Calculated properties

Crystal	Symmetry	Case	Theory	Remark	Result
(10-10) Ti3Co2Au3 surface	P-62m	17.6 Å film	LDA	-	density of states within about 0.2 eV of the Fermi level 0.936 states/eV per atom
La2SnSe5	-	(100) film, about 12 Å thick (on the ordered crystal's own axes)	TM	-	density of states within about 0.2 eV of the Fermi level 0.120 states/eV per atom
(100) CaPtZnAl2 surface	I4mm	6.2 Å film	r2SCAN	-	density of states within about 0.2 eV of the Fermi level 0.451 states/eV per atom
Cr2Pt6B	Fm-3m	-	PBEsol	doubtful	density of states within about 0.2 eV of the Fermi level 0.784 states/eV per atom
2H-tantalum(IV) sulfide	P6_3/mmc	freestanding sheet, 4 layers	r2SCAN	doubtful: the average over energy may be far from the value at the Fermi level itself, and can even change the other way	density of states within about 0.2 eV of the Fermi level 0.757 states/eV per atom
MgYNi2Si2	P-3m1	-	vdW-DF-cx	-	density of states within about 0.2 eV of the Fermi level 0.521 states/eV per atom
(10-10) ZrTaAlC surface	P6_3mc	13.7 Å film	r2SCAN	-	density of states within about 0.2 eV of the Fermi level 0.526 states/eV per atom
niobium tetrafluoride	I4/mmm	freestanding sheet, 3 layers	optPBE-vdW	doubtful: the average over energy may be far from the value at the Fermi level itself, and can even change the other way	density of states within about 0.2 eV of the Fermi level 0.573 states/eV per atom
(11-20) La3P2S surface	P-3m1	6.3 Å film	r2SCAN	-	density of states within about 0.2 eV of the Fermi level 0.420 states/eV per atom
CoPt2Ni2Si4	-	(11-20)-oriented film, about 8 Å thick, with Mo for the outermost Co	PBEsol	-	density of states within about 0.2 eV of the Fermi level 0.516 states/eV per atom
(0001) chrome carbide surface	R-3c	4.5 Å film	LDA	-	density of states within about 0.2 eV of the Fermi level 1.072 states/eV per atom; spin polarisation near the Fermi level -8.11 %; largest spin moment on one atom 0.390 μB
(110) ZrRuNiIn surface	F-43m	4.5 Å film	HSE12s	-	density of states within about 0.2 eV of the Fermi level 0.523 states/eV per atom